{"formula": "post-reactive complex for SiCl₃(CH₂CH₂CH₃) + Si(O)(OSiH₃)₃ → SiCl₃(CH₂CHCH₃) + Si(OH)(OSiH₃)₃ (gas phase)", "case": "doublet; second reactant: a molecular model of a non-bridging oxygen, which is an Si-O radical; surface modeled: silica", "xc": "PW6B95-D3(BJ)//ωB97X-D3(BJ)", "remark": "not checked against measurements", "enthalpy at 298 K relative to the separated reactants [kJ/mol]": -135.0}
{"formula": "the product complex of the gas-phase ligand exchange AlH(CH3)2 + AlCl3 → AlH(CH3)Cl + Al(CH3)Cl2", "case": "singlet", "xc": "PBE0-D3(BJ)//ωB97X-D3(BJ)", "remark": "not checked against measurements", "enthalpy at 298 K relative to the separated reactants [kJ/mol]": -166.0}
{"formula": "ligand-exchange intermediate for TaF₅(g) + AlH(CH₃)₂(g) → TaHF₄(g) + Al(CH₃)₂F(g)", "case": "singlet, with both the old and the new bonds", "xc": "PW6B95-D3(BJ)//ωB97X-D3(BJ)", "remark": "not checked against measurements", "enthalpy at 298 K relative to the separated reactants [kJ/mol]": -141.6}
{"formula": "reactant complex of the gas-phase ligand exchange TiCpCl3 + Al(CH3)3 → Ti(CH3)CpCl2 + Al(CH3)2Cl", "case": "singlet", "xc": "r²SCAN-D4//ωB97X-D3(BJ)", "remark": "not checked against measurements", "enthalpy at 298 K relative to the separated reactants [kJ/mol]": -35.9}
{"formula": "gas-phase BBr₃···AlCl₃ adduct formed prior to ligand exchange to BBr₂Cl and AlBrCl₂", "case": "singlet", "xc": "ωB97M-V//ωB97X-D3(BJ)", "remark": "not checked against measurements", "enthalpy at 298 K relative to the separated reactants [kJ/mol]": -32.4}
{"formula": "product complex of the gas-phase ligand exchange Ir(C2H4)2Cp + Al(CH3)3 → Ir(C2H4)2(CH3) + Al(CH3)2Cp", "case": "singlet", "xc": "PW6B95-D3(BJ)//ωB97X-D3(BJ)", "remark": "not checked against measurements", "enthalpy at 298 K relative to the separated reactants [kJ/mol]": 18.0}
{"formula": "an intermediate of the gas-phase ligand exchange YCl3 + Al(CH3)3 → Y(CH3)Cl2 + Al(CH3)2Cl", "case": "singlet, with both the old and the new bonds", "xc": "PBE0-D3(BJ)//ωB97X-D3(BJ)", "remark": "not checked against measurements", "enthalpy at 298 K relative to the separated reactants [kJ/mol]": -141.5}
{"formula": "product complex of the gas-phase silylation Pt(MeCp)(CH3)3 + SiH4 → Pt(SiH3)(CH3)3 + MeCpH", "case": "singlet; MeCpH: 1-methylcyclopentadiene", "xc": "PW6B95-D3(BJ)//ωB97X-D3(BJ)", "remark": "not checked against measurements", "enthalpy at 298 K relative to the separated reactants [kJ/mol]": -14.2}
{"formula": "reactant complex of the gas-phase oxidative addition Ir(hfac)(CO) + NH3 → IrH(hfac)(NH2)(CO)", "case": "singlet; hfac: hexafluoroacetylacetonate", "xc": "r²SCAN-D4//ωB97X-D3(BJ)", "remark": "not checked against measurements", "enthalpy at 298 K relative to the separated reactants [kJ/mol]": -222.3}
{"formula": "the reactant complex of the gas-phase protolysis TaI5 + HCOOH → Ta(HCOO)I4 + HI", "case": "singlet", "xc": "PBE0-D3(BJ)//ωB97X-D3(BJ)", "remark": "not checked against measurements", "enthalpy at 298 K relative to the separated reactants [kJ/mol]": -69.9}
{"formula": "ligand-exchange intermediate for MoF₅(g) + BH₃(g) → MoHF₄(g) + BH₂F(g)", "case": "doublet, with both the old and the new bonds", "xc": "ωB97M-V//ωB97X-D3(BJ) (ωB97X-V for some structures)", "remark": "not checked against measurements", "enthalpy at 298 K relative to the separated reactants [kJ/mol]": -74.8}
{"formula": "gas-phase IrF₆···Si₂H₆ adduct formed prior to ligand exchange to IrHF₅ and SiH₃SiH₂F", "case": "quartet", "xc": "r²SCAN-D4//ωB97X-D3(BJ)", "remark": "not checked against measurements; strong spin-orbit coupling is left out", "enthalpy at 298 K relative to the separated reactants [kJ/mol]": -18.3}